First-principles data

Q: What does r2SCAN give for InSbO₃ [Pna2₁, no. 33]?
A: The hole mass (harmonic mean over directions) is 1.454 m_e and the highest zone-centre vibration of the computed cell is 705.3 cm⁻¹.

Task: estimate the SG4 result for BiSO [I4/mmm, no. 139] (remark: doubtful: the gap is so narrow that the bands may be inverted).
Answer: hole mass (harmonic mean over directions) 0.259 m_e

Task: estimate the LDA result for RbBa₂O₆At [R3̄, no. 148].
Answer: hole mass (harmonic mean over directions) 1.778 m_e

Task: estimate the GLLB-SC result for MgTiF₆ [Fm3̄m, no. 225] (remark: doubtful).
Answer: hole mass (harmonic mean over directions) 3.382 m_e

Q: What does HSE06 give for Sr4GeSeI2 [P2/m] (remark: doubtful)?
A: The hole mass (harmonic mean over directions) is 0.426 m_e.

Task: estimate the r2SCAN result for AlGaS₂Te [Cc, no. 9] (remark: doubtful).
Answer: hole mass (harmonic mean over directions) 1.729 m_e

Task: estimate the TASK result for GaAl₆BN₈ [F4̄3m, no. 216] (remark: doubtful).
Answer: hole mass (harmonic mean over directions) 0.698 m_e

Q: What does HLE16 give for In₃Al₂P₄N [Imm2, no. 44]?
A: The hole mass (harmonic mean over directions) is 0.337 m_e.

Task: estimate the r²SCAN+D4 result for La₂SeF₂Cl₂ [R3̄m, no. 166].
Answer: hole mass (harmonic mean over directions) 1.001 m_e

Q: What does BEEF-vdW give for KLaTi₂O₆ [Imm2, no. 44]?
A: The hole mass (harmonic mean over directions) is 2.617 m_e.

Q: What does HSE12 give for Ba₃GeO₅ [P4̄3m, no. 215] (remark: doubtful)?
A: The hole mass (harmonic mean over directions) is 1.003 m_e.

Task: estimate the r2SCAN result for Cs₂Rb₂Au₂AsP [Pm, no. 6].
Answer: hole mass (harmonic mean over directions) 1.469 m_e, highest zone-centre vibration of the computed cell 292.2 cm⁻¹ and energy of mixing from CsRbAuP and CsRbAuAs in the Ama2 structure -0.171 meV/atom